Computed values

Calculations on interstitial Ta in diamond-cubic Ge (space group Fd-3m) with DD-RSH-CAM (remark: an unsure finite-size correction; a lower state may be missing; unreliable, as a larger cell changes the relaxation energy greatly; this method missed its lab check on levels) yield a reorganization energy for hole capture by the q = 0 defect of 0.21 eV.

Calculations on the complex formed by the Si vacancy and substitutional Sc on the Si site (V_Si–Sc_Si) in 4H-SiC (hk configuration on Si sites, total magnetic moment 3 μ_B for q = -2 and 2 μ_B for q = -3) with DD-r2SCAN (remark: the same atoms are lower as another defect; the spin is unsure; the pair isn't bound at some charges; such values missed their lab check) yield an energy released on relaxing charge state -2 from the equilibrium geometry of charge state -3 to its own of 0.36 eV, a Huang–Rhys factor on the q = -2 potential energy surface, starting from the q = -3 structure of 9.0, an effective phonon energy at charge -2, -2/-3 configuration coordinate of 32 meV, an energy released on relaxing charge state -3 from the equilibrium geometry of charge state -2 to its own of 0.42 eV, a Huang–Rhys factor on the q = -3 potential energy surface, starting from the q = -2 structure of 11 and an effective phonon energy at charge -3, -2/-3 configuration coordinate of 34 meV.

Calculations on the complex formed by substitutional Fe on the Ga site and substitutional B on the Ga site (Fe_Ga–B_Ga) in GaN (total magnetic moment 4 μB for q = +1 and 5 μB for q = 0) with HISS (remark: may be a broken-symmetry spin state; from an extrapolated curve; such values missed their lab check) yield an energy released on relaxing charge state +1 from the equilibrium geometry of charge state 0 to its own of 1.44 eV and a Huang–Rhys factor on the q = +1 potential energy surface, starting from the q = 0 structure of 36.

With HISS, we obtain for the complex formed by substitutional Ta on the Hf site and substitutional Sn on the Hf site (Ta_Hf–Sn_Hf) in monoclinic HfO2 (total magnetic moment 1 μB for q = 0 and 0 μB for q = -1) (remark: one charge is never the lowest (negative U); such values missed their lab check) an energy released on relaxing charge state 0 from the equilibrium geometry of charge state -1 to its own of 1.25 eV, a Huang–Rhys factor on the q = 0 potential energy surface, starting from the q = -1 structure of 25, an effective phonon energy at charge 0, 0/-1 configuration coordinate of 45 meV, an energy released on relaxing charge state -1 from the equilibrium geometry of charge state 0 to its own of 1.14 eV, a Huang–Rhys factor on the q = -1 potential energy surface, starting from the q = 0 structure of 22 and an effective phonon energy at charge -1, 0/-1 configuration coordinate of 45 meV.

Calculations on Mg on Si's site next to a vacancy of O in α-quartz SiO2 (space group P3221) (net spin 1 μB at charge +1 and 0 μB at charge 0) with r2SCAN meta-GGA (remark: such values missed their lab check) yield an energy released on relaxing charge state +1 from the equilibrium geometry of charge state 0 to its own of 0.67 eV, a Huang–Rhys factor on the q = +1 potential energy surface, starting from the q = 0 structure of 14, an effective phonon energy at charge +1, +1/0 configuration coordinate of 30 meV, an energy released on relaxing charge state 0 from the equilibrium geometry of charge state +1 to its own of 0.75 eV, a Huang–Rhys factor on the q = 0 potential energy surface, starting from the q = +1 structure of 16 and an effective phonon energy at charge 0, +1/0 configuration coordinate of 32 meV.

With HSE06 hybrid DFT, we obtain for the complex formed by a substitutional Zn dopant and a substitutional Sn dopant (Zn_Si–Sn_Si) in Si (total magnetic moment 1 μB for q = -1 and 0 μB for q = -2) (remark: such values missed their lab check) an energy released on relaxing charge state -1 from the equilibrium geometry of charge state -2 to its own of 0.14 eV, a Huang–Rhys factor on the q = -1 potential energy surface, starting from the q = -2 structure of 6.2, an effective phonon energy at charge -1, -1/-2 configuration coordinate of 22 meV, an energy released on relaxing charge state -2 from the equilibrium geometry of charge state -1 to its own of 0.14 eV, a Huang–Rhys factor on the q = -2 potential energy surface, starting from the q = -1 structure of 6.1 and an effective phonon energy at charge -2, -1/-2 configuration coordinate of 24 meV.

With HSE06 hybrid DFT, we obtain for Re on Ga's site in β-Ga2O3 (space group C2/m) (on the Ga site with 6 O neighbours at a mean 2.00 Å, net spin 1 μB at charge +3 and 2 μB at charge +2) (remark: such values missed their lab check) an energy released on relaxing charge state +3 from the equilibrium geometry of charge state +2 to its own of 0.97 eV, a Huang–Rhys factor on the q = +3 potential energy surface, starting from the q = +2 structure of 23, an effective phonon energy at charge +3, +3/+2 configuration coordinate of 35 meV, an energy released on relaxing charge state +2 from the equilibrium geometry of charge state +3 to its own of 1.03 eV, a Huang–Rhys factor on the q = +2 potential energy surface, starting from the q = +3 structure of 24 and an effective phonon energy at charge +2, +3/+2 configuration coordinate of 36 meV.

With r2SCAN meta-GGA, we obtain for Bi on In's site in zinc-blende InP (space group F-43m) (net spin 1 μB at charge +1 and 0 μB at charge 0) (remark: such values missed their lab check) an energy released on relaxing charge state +1 from the equilibrium geometry of charge state 0 to its own of 0.14 eV, a Huang–Rhys factor on the q = +1 potential energy surface, starting from the q = 0 structure of 5.8, an effective phonon energy at charge +1, +1/0 configuration coordinate of 21 meV, an energy released on relaxing charge state 0 from the equilibrium geometry of charge state +1 to its own of 0.14 eV, a Huang–Rhys factor on the q = 0 potential energy surface, starting from the q = +1 structure of 6.0 and an effective phonon energy at charge 0, +1/0 configuration coordinate of 22 meV.

With HISS, we obtain for C on O's site in HfZrO4 (space group Pc) (on the O site with 2 Hf + 2 Zr neighbours at a mean 2.19 Å, and after taking an electron on the O site with 2 Hf + 2 Zr neighbours at a mean 2.19 Å, net spin 0 μB at charge +4 and 1 μB at charge +3, in a metastable form at charge +3) (remark: it has rearranged away from the named sites; such values missed their lab check) an energy released on relaxing charge state +4 from the equilibrium geometry of charge state +3 to its own of 1.40 eV, a Huang–Rhys factor on the q = +4 potential energy surface, starting from the q = +3 structure of 51, an effective phonon energy at charge +4, +4/+3 configuration coordinate of 23 meV, an energy released on relaxing charge state +3 from the equilibrium geometry of charge state +4 to its own of 1.22 eV, a Huang–Rhys factor on the q = +3 potential energy surface, starting from the q = +4 structure of 45 and an effective phonon energy at charge +3, +4/+3 configuration coordinate of 22 meV.

Calculations on the complex formed by the As vacancy and substitutional B on the Ga site (V_As–B_Ga) in GaAs (overall spin moment 1 μB when the defect charge is 0, 0 μB when it is -1, metastable arrangement when it is 0) with HSE06 hybrid DFT (remark: the same atoms are lower as another defect; a lower electronic state was found; the pair isn't bound at some charges; such values missed their lab check) yield an energy released on relaxing charge state 0 from the equilibrium geometry of charge state -1 to its own of 0.36 eV and an energy released on relaxing charge state -1 from the equilibrium geometry of charge state 0 to its own of 0.48 eV.

With r2SCAN meta-GGA, we obtain for substitutional C on the O site (C_O) in rutile SnO2 (total magnetic moment 0 μB for q = +6 and 1 μB for q = +5) (remark: it has rearranged away from the named sites; the same atoms are lower as another defect; one charge is never the lowest (negative U); an unsure charge correction; from an extrapolated curve; such values missed their lab check) an energy released on relaxing charge state +5 from the equilibrium geometry of charge state +6 to its own of 0.58 eV and a Huang–Rhys factor on the q = +5 potential energy surface, starting from the q = +6 structure of 21.

Calculations on Al on Ga's site next to interstitial F in InGaZnO4 (space group P2/m) (with its cations ordered, net spin 3 μB at charge +2 and 2 μB at charge +1) with r2SCAN meta-GGA (remark: the same atoms are lower as another defect; one charge would lose its carrier to a band; depends on the cell's size; such values missed their lab check) yield an energy released on relaxing charge state +2 from the equilibrium geometry of charge state +1 to its own of 0.28 eV, a Huang–Rhys factor on the q = +2 potential energy surface, starting from the q = +1 structure of 5.0, an effective phonon energy at charge +2, +2/+1 configuration coordinate of 16 meV, an energy released on relaxing charge state +1 from the equilibrium geometry of charge state +2 to its own of 0.29 eV, a Huang–Rhys factor on the q = +1 potential energy surface, starting from the q = +2 structure of 5.2 and an effective phonon energy at charge +1, +2/+1 configuration coordinate of 19 meV.